First-principles data

[r2SCAN+rVV10] hydroxylated α-cristobalite SiO2(101) (single silanols, 4.9 OH/nm²), band of the bend of CH bonded to two C and Ru (mixed with the C-C stretch of CH bonded to two C and Ru; the 2nd highest in wavenumber of 3 such; 3 modes per cell) at the reacting site before the step O-Ru(EtCp)* + N2H4 → O-Ru(NHNH2)* + EtCpH (earlier: Ru(EtCp)(dmpd) binds at O-H and loses dmpd as Hdmpd; dmpd = 2,4-dimethylpentadienyl), 1.6 nm² cell (remark: such values missed their lab check in r2SCAN+rVV10): intensity-weighted band center in the harmonic approximation = 1021 cm-1, vibrational wavenumber in the harmonic approximation with hydrogen exchanged for deuterium = 776 cm-1
[RPBE at r2SCAN's lattice] cubic AlAs, hydrogen at an interstitial site complexed with an arsenic monovacancy, charge +2, C3v symmetry, local vibrational mode: the 2nd highest of 3, a bend or wag of H across its bond to Al, 2-fold degenerate: harmonic frequency calculated in the 64-atom host supercell with one k-point = 543 cm-1
[r2SCAN+rVV10] a-InGaZnO4 terminated by OH at an areal density of 6.9 nm⁻², band of the Ga-O stretch of O bonded to Ga and Si (mixed with the symmetric Si-C stretch of CH3 bonded to Si; Si-O stretch of O bonded to Ga and Si; one mode per cell) at the reacting site before the step O-H* + O-SiMe2(NMe2)* → (O)2SiMe2* + HNMe2 (earlier: SiMe2(NMe2)2 binds at O-H and loses NMe2 as HNMe2), 1.2 nm² cell (remark: such values missed their lab check in r2SCAN+rVV10; one small patch, and a learned potential made the glass): harmonic frequency = 521 cm-1, vibrational wavenumber in the harmonic approximation with hydrogen exchanged for deuterium = 491 cm-1
[rev-vdW-DF2] β-Si3N4(0001) with 6.0 NH2 and 6.0 NH per nm², band of the N-H stretch of weakly hydrogen-bonded NH bonded to two Si (one mode per cell) at the reacting site after the step N-H* + MoCl5 → N-MoCl4* + HCl, 1.5 nm² cell (remark: such values missed their lab check in r2SCAN+rVV10; other bonds also changed, which the equation doesn't show; the product may have lower forms): harmonic frequency = 3369 cm-1
[rev-vdW-DF2] Si(100)-(2×1) with coadsorbed OH and H (one pair per dimer, all OH along one edge of the dimer row), band of the Hf-O stretch of O bonded to Hf and Si (mixed with the motion of the slab's own bonds; Si-O stretch of O bonded to Hf and Si; one mode per cell) at the reacting site after the step O-H* + Hf(NEtMe)4 → O-Hf(NEtMe)3* + HNEtMe, 1.2 nm² cell (remark: the product may have lower forms): harmonic frequency = 455 cm-1
[r2SCAN] wurtzite GaN (P63mc), S on N's site next to a vacancy of N, charge +1, C1 symmetry, local vibrational mode: the highest of 3, in a phonon gap (remark: its lab check passed, but had no case like this): harmonic vibrational frequency = 399 cm-1, harmonic wavenumber ω for the ³⁴S-labeled defect (³⁴S replacing its own ³²S) = 390 cm-1
[r2SCAN+rVV10] Ge(100)-(2×1), with one OH and one H on each dimer, and every OH on the same side of the row, band of the Ge-O stretch of OH bonded to Ge (2 modes per cell) at the reacting site after the step O-H* + MoO2Cl2 → O-MoO2Cl* + HCl, 1.3 nm² cell (remark: the product may have lower forms): intensity-weighted band center in the harmonic approximation = 634 cm-1, vibrational wavenumber in the harmonic approximation with hydrogen exchanged for deuterium = 609 cm-1
[r2SCAN+rVV10] adsorbate-free Si0.5Ge0.5(001)-2×1, band of the rock of SiH2 bonded to C and Si (mixed with the motion of the slab's own bonds; Si-Si stretch of SiH2 bonded to C and Si; one mode per cell) at the reacting site after the step SiH3CH3(g) → SiH2CH3* + H* (at the two atoms of one dimer (bare Si and bare Si)), 2.5 nm² cell (remark: the product may have lower forms): harmonic frequency = 454 cm-1
[r2SCAN+rVV10] hydroxylated monoclinic HfO2(-111), with 2.3 terminal OH and 2.3 bridging OH per nm², loss peak (mostly the O-H stretch of OH bonded to Hf) in the infrared difference spectrum (after less before, reacting groups only, field normal to the surface, 20 cm-1 line width) of the step O-H* + AlEt3 → O-AlEt2* + C2H6, 1.3 nm² cell (remark: such values missed their lab check in r2SCAN+rVV10; the product may have lower forms): harmonic frequency = 3811 cm-1
[PBEsol at r2SCAN's lattice] zinc-blende GaAs, nitrogen incorporated on the arsenic sublattice complexed with a gallium-on-arsenic antisite, charge 0, Cs symmetry, local vibrational mode: the 3rd highest of 3 (remark: the ground state's spin is unsure; another spin is lower in r2SCAN): harmonic frequency calculated in the 64-atom host supercell with one k-point = 437 cm-1
[HSE06-D3(BJ)] AlN(10-10), with one NH2 on each top Al and one H on each top N, band of the Al-N stretch of NH2 bonded to Al (mixed with the motion of the slab's own bonds; rock of NH2 bonded to Al; 5 modes per cell) at the reacting site after the step N-H* + HfCl4 → N-HfCl3* + HCl, 0.9 nm² cell (remark: the product may have lower forms): intensity-weighted band center in the harmonic approximation = 754 cm-1
[r2SCAN] alpha-Al2O3, native oxygen interstitial complexed with a native oxygen interstitial, charge +2, C1 symmetry, local vibrational mode: the highest of 2, mainly a stretch of O-O (remark: its lab check passed, but had no case like this): harmonic vibrational frequency = 1153 cm-1, harmonic vibrational wavenumber after ¹⁶O → ¹⁸O substitution of both defect O atoms = 1122 cm-1, harmonic vibrational frequency with one ¹⁶O atom 1.34 Å from the defect's O replaced by ¹⁸O = 1121 cm-1
[r2SCAN] rock-salt MgO, lithium incorporated on the magnesium sublattice complexed with boron incorporated on the magnesium sublattice, charge 0, Cs symmetry, local vibrational mode: the 4th highest of 4 (remark: its lab check passed, but had no case like this): harmonic vibrational frequency = 751 cm-1, harmonic local-mode frequency with boron-10 substituted for the defect's boron-11 atom = 772 cm-1
[rev-vdW-DF2] bare Ir(111), band of the rock of CH3 bonded to N (the 2nd highest in wavenumber of 3 such; one mode per cell) at the reacting site before the step NMe2* + H* → HNMe2 (earlier: HNMe2 dissociates at a bond to H), 1.0 nm² cell (remark: such values missed their lab check in r2SCAN+rVV10): harmonic frequency = 1095 cm-1
[HSE06 at r2SCAN's lattice] HfZrO4 (Pc), N on O's site next to Y on Hf's site, polar orthorhombic phase, Hf and Zr in alternate (001) planes, charge +2, at a 3-fold site of O, C1 symmetry, local vibrational mode: the only one (remark: its lab check passed, but had no case like this): harmonic vibrational frequency = 999 cm-1
[RPBE] 2H-MoS2, rhenium incorporated on the molybdenum sublattice complexed with carbon incorporated on the sulfur sublattice, 2H polytype, at the measured lattice, charge 0, Cs symmetry, local vibrational mode: the 3rd highest of 3: harmonic vibrational frequency = 576 cm-1
[PBEsol] clean Rh(111), band of the up-and-down vibration of H bonded to three Rh (one mode per cell) at the reacting site after the step N2H4 → NHNH2* + H* (N2H4 dissociates at a bond to H), 1.0 nm² cell (remark: such values missed their lab check in r2SCAN+rVV10; the product may have lower forms): harmonic frequency = 1118 cm-1
[PBEsol] bare Ru(0001), band of the antisymmetric N-C stretch of CH3 bonded to N (mixed with the rock of CH3 bonded to N; one mode per cell) at the reacting site before the step NMe2* + H* → HNMe2 (earlier: HNMe2 dissociates at a bond to H), 1.0 nm² cell (remark: such values missed their lab check in r2SCAN+rVV10): harmonic frequency = 1130 cm-1